Ba3AsP (P21/c)
functional: r²SCAN+rVV10
elastic tensor component C46: 1.9 GPa

Cr2Al (I4/mmm)
functional: r²SCAN
elastic tensor component C11: 255 GPa
elastic tensor component C12: 68.4 GPa
elastic tensor component C13: 55.3 GPa
elastic tensor component C33: 209 GPa
elastic tensor component C44: 144 GPa
elastic tensor component C66: 145 GPa

C6H8Br2HgN2 (P-1)
functional: r²SCAN+rVV10
elastic tensor component C44: 8.7 GPa
elastic tensor component C55: 5.0 GPa
elastic tensor component C66: 3.9 GPa
elastic tensor component C14: 3.5 GPa
elastic tensor component C15: 0.3 GPa
elastic tensor component C16: 0.9 GPa

Fe2N (P-1)
functional: r²SCAN
elastic tensor component C24: -1.7 GPa
elastic tensor component C25: 4.9 GPa
elastic tensor component C26: 7.4 GPa
elastic tensor component C34: -3.7 GPa
elastic tensor component C35: 14.8 GPa
elastic tensor component C36: 1.7 GPa

Mg5Pd4Al (P4/mmm)
functional: r²SCAN
elastic tensor component C11: 109 GPa
elastic tensor component C12: 94.8 GPa
elastic tensor component C13: 74.9 GPa
elastic tensor component C33: 108 GPa
elastic tensor component C44: 63.4 GPa
elastic tensor component C66: 61.3 GPa

AuBi (P63/mmc)
functional: r²SCAN+rVV10
elastic tensor component C11: 108 GPa
elastic tensor component C12: 89.4 GPa
elastic tensor component C13: 67.5 GPa
elastic tensor component C33: 159 GPa
elastic tensor component C44: 24.1 GPa

Ba3SrLa2Te6 (C2/m)
functional: r²SCAN+rVV10
elastic tensor component C11: 70.1 GPa
elastic tensor component C12: 20.9 GPa
elastic tensor component C13: 32.7 GPa
elastic tensor component C22: 70.4 GPa
elastic tensor component C23: 32.7 GPa
elastic tensor component C33: 61.0 GPa

Mn (C2/m)
functional: r²SCAN
elastic tensor component C46: 11.9 GPa